Computed values

* AlBGaP3 (P3m1): PBEsol electron band mass 0.39 m0
* ordered Cd0.25Zn0.75O (P-4m2): r2SCAN electron band mass 0.13 m0
* AgAuCdS4Si (I-4): HSE06 electron band mass 0.20 m0
* I6Sr2Zn (C2/m): r²SCAN+rVV10 electron band mass 0.60 m0